Calculations on the vacancy-N pair (Vac_Mg–N_O) in MgO (magnesia) (charge +1, spin 1, about Cs symmetry, nucleus: Mg with 6 O at 2.03 to 2.26 Å, 2.81 Å from the atom with the most spin, mean of 2 alike) with PBEsol on HSE06 geometries yield a ²⁵Mg quadrupolar coupling constant C_Q of 6.17 MHz and a N↑ − N↓ in the atom's Voronoi cell of 0.009 electrons.
Calculations on Zn diffusion via vacancies in PtAl2 (platinum dialuminide) (Fm-3m, #225) (on Al's site, paired with a vacancy of Al) with DFT (r2SCAN) yield a q_Bader(Zn) at the transition state of 0.37 e, a Zn magnetic moment at the saddle point of 0 μ_B, a defect relaxation volume in the saddle-point configuration of -4.2 Å3, a shortest Zn–Pt separation in the transition-state geometry of 2.57 Å and a shortest Zn–Al separation in the transition-state geometry of 2.87 Å.
With DD-PBE0 on HSE06 geometries, we obtain for O on N's site next to Si on B's site in h-BN (P63/mmc) (at the measured lattice, charge +1, spin 1/2, about Cs symmetry, nucleus: B with 3 N at 1.44 to 1.46 Å, 3.13 Å from the atom with the most spin) a ¹¹B Fermi contact term A_iso of -0.87 MHz, a dipolar hyperfine coupling T of ¹¹B (A∥ = a_iso + 2T) of 1.05 MHz, a nuclear quadrupole coupling constant of ¹¹B of 3.76 MHz and a N↑ − N↓ in the atom's Voronoi cell of 0.020 electrons.
With HSE06 (partly with r2SCAN force constants) + T-matrix and Boltzmann transport, we obtain for a K substitutional (K_Si) in Si (silicon) (neutral, 1 unpaired electron, K relaxed off the site) (remark: the same calculation in r2SCAN missed its lab check; leaves out scattering by the defect's spin or reorientation; from a small supercell, whose images affect the defect strongly; rough, as an atom is too loosely held to be harmonic) a κ_L at 300 K with 1 × 10¹⁷ defects/cm³ of 173 W/m·K, a lattice thermal conductivity at 300 K for a defect concentration of 1 × 10¹⁸ cm⁻³ of 163 W/m·K, a phonon contribution to the thermal conductivity at 300 K with 1 × 10¹⁹ defects per cm³ of 122 W/m·K and a lattice thermal conductivity (LTC) with 1 × 10^20 defects/cm^3 at T = 300 K of 55.0 W/m·K.